nickel aluminum carbide (Ni8Al3C) (space group P422) by PBEsol+SOC → density of states within about 0.4 eV of the Fermi level 0.689 states/eV per atom